| compound | space group | functional | result |
|---|---|---|---|
| cubic In3GaSb4 | P-43m | HSEsol | computed minimum direct energy gap 0.44 eV; bandgap calculated with spin–orbit coupling (SOC) 0.18 eV; crystallographic density Dx 5.78 g/cm³; E_compound − E_competing phases 11 meV/atom |
| HgIn4Te3 | P2/c | r2SCAN | minimum over directions of the r2SCAN phonon-limited resistivity ρ at 300 K 112.88 uOhm cm |
| monoclinic BiGaS3 | P21/m | r2SCAN+rVV10 | highest principal lattice thermal conductivity (LTC) at 300 K from an r2SCAN phonon BTE calculation 6.49 W/(m K) |
| rhombohedral Lu6WO12 | R-3 | r2SCAN | frequency of the highest optical mode at q = 0 neglecting LO–TO splitting 806 cm-1; Raman shift of the strongest line from 120 to 400 cm⁻¹ 372 cm-1; dS/dΩ of the strongest Raman line within 120–400 cm⁻¹ 60.5 10⁻⁹ per cm and steradian; integrated intensity of the strongest Raman peak between 120 and 400 cm⁻¹ relative to the whole spectrum 7 %; total Raman scattering efficiency in the 120–400 cm⁻¹ range (excluding LO modes) 198.3 10⁻⁹ per cm and steradian |